| Compound | Symmetry | Case | Method | Remark | Result |
|---|---|---|---|---|---|
| TaSn2 | P3212 | Ge substituting for Sn, 1 in 18 | BEEF-vdW | - | DOS near EF (about ±0.4 eV) 0.422 states/eV per atom |
| Ta5Si3 | Fmmm | Cr substituting for Si (9-fold site), 1 in 12 | PBEsol | - | DOS near EF (about ±0.4 eV) 0.456 states/eV per atom |
| NbS3Se5W3 | No. 156 | N substitutional on S (N_S) (site 1 of 3), on 1 of 9 sublattice sites | rVV10 | - | DOS near EF (about ±0.4 eV) 0.344 states/eV per atom |
| LaCoIn5 | P4/mmm | Y substituting for La, 1 in 4 | OFR2 | - | DOS near EF (about ±0.4 eV) 0.465 states/eV per atom |
| cubic Laves phase Cr2Nb | - | Sb substitutional on Cr (Sb_Cr), on 1 of 16 sublattice sites | BLYP | - | DOS near EF (about ±0.4 eV) 1.084 states/eV per atom |
| Ca2AgZn5 | P21/m | - | LDA | - | DOS near EF (about ±0.4 eV) 0.480 states/eV per atom |
| Hf2Se6V | No. 162 | - | LDA | - | DOS near EF (about ±0.4 eV) 0.478 states/eV per atom; electron spin polarization in an energy window around EF 66.73 %; largest local magnetic moment (spin contribution) 1.164 μ_B |
| Au2OSr4 | No. 139 | - | revTPSS | - | DOS near EF (about ±0.4 eV) 0.514 states/eV per atom |
| As2CuPd7 | No. 139 | - | AM05 | - | DOS near EF (about ±0.4 eV) 0.490 states/eV per atom |
| Pt2Se8SnTi | No. 156 | neutral Se vacancy (V_Se) (site 1 of 8), periodic cell with 36 atoms | optB88-vdW | - | DOS near EF (about ±0.4 eV) 0.305 states/eV per atom |
| Fe3Ir | No. 166 | - | r2SCAN | - | DOS near EF (about ±0.4 eV) 0.473 states/eV per atom; electron spin polarization in an energy window around EF -24.31 %; largest local magnetic moment (spin contribution) 3.006 μ_B |
| O6TiV3 | No. 160 | Co substitutional on vanadium (Co_V) (site 1 of 3), on 1 of 9 sublattice sites | r2SCAN | doubtful: the cells may be in different spin or electronic states, so their differences needn't come from the stated change | DOS near EF (about ±0.4 eV) 0.273 states/eV per atom |